formula & symmetry & case & theory & remark & result & experiment \\
\hline
wurtzite InSb & - & +1.8% shear strain between [1-100] and [0001] & rev-vdW-DF2 & - & calculated bandgap 0.00 eV & unstrained InSb (sphalerite, F-43m): band gap 0.17 eV (300 K, direct) \\
Al₃NAs₂ & #119 & +4.5% biaxial strain in the (001) plane & LDA & - & atomic volume 17.8 A^3/atom & - \\
Sr₂ZnO₂Cl₂ & #139 & - & HSE06 & - & calculated smallest direct gap 5.086 eV; hole conductivity effective mass (directional harmonic mean) 0.690 mₑ & - \\
h-BN & P63/mmc & +4.5% shear strain between [1-100] and [0001] & rev-vdW-DF2 & - & strain-induced change in total energy 0.316 meV atom⁻¹; shear stress σs 0.259 GPa & - \\
BaCaLi₂P₂ & #164 & - & r2SCAN & - & me* 0.49 mₑ & - \\
NaLi₄NBr₂ & #166 & - & PBEsol & - & formation energy from the elements -1.03 eV per atom & - \\
Mo & #229 & -1% uniaxial strain along [110] & PBEsol+DMFT & - & calculated bandgap 0.00 eV & unstrained Mo (Im-3m): band gap 0 eV (a metal, no gap) \\
BaInGa₂Ge & #44 & - & SevenNet-l3i5 (machine-learned potential) & - & wavenumber of the lowest-lying optical phonon at the Brillouin zone centre (negative if imaginary) 23.63 cm-1 & - \\
V₂IrC & #160 & +1% uniaxial strain along [11-20], other dimensions held & HSE06 & - & wavenumber of the lowest-lying optical phonon at the Brillouin zone centre (negative if imaginary) 130.8 cm-1 & - \\
BeMgCd₂Te₄ & #8 & - & PBEsol & - & longitudinal wave speed cL in a polycrystal 3.528 km/s; transverse elastic wave velocity in the polycrystal 1.778 km/s; Debye temperature from elastic constants 189.7 K & - \\
Ca₃Sc₂O₆ & #139 & on the lattice of Ca3Al2O6 & vdW-DF2 & - & calculated bandgap 2.93 eV & - \\
Ba₂RuBO₆ & #225 & - & PBEsol & not the ground state; doubtful & C11 -2076 GPa; C12 1306 GPa; C44 147.3 GPa & - \\
BaSrCa₂N₈ & #3 & - & SevenNet-l3i5 (machine-learned potential) & - & polycrystalline shear modulus in the Voigt-Reuss-Hill approximation 20.64 GPa; E_VRH 53.20 GPa; max. Γ phonon freq. (computed cell) 1661 cm-1; alloy formation enthalpy from the C2 parent compounds SrCaN₄ and BaCaN₄ 6.685 meV atom⁻¹; Poisson's ratio (Hill) 0.289; longitudinal wave speed cL in a polycrystal 4.313 km/s & - \\
CdSb₂PbO₆ & #146 & - & LAK & doubtful: it includes the strain energy of another functional's geometry & formation energy from the elements -1.34 eV per atom & - \\
AlPO₄ & #4 & -1.2% biaxial strain in the (001) plane & PET-OMat-S (machine-learned potential) & - & strain-induced change in total energy 0.498 meV atom⁻¹; direction-averaged in-plane stress σip (positive for tension) -0.409 GPa & - \\
Zr₂CO & #166 & -0.5% uniaxial strain along [0001] & HISS+SOC & - & calculated bandgap 0.00 eV & - \\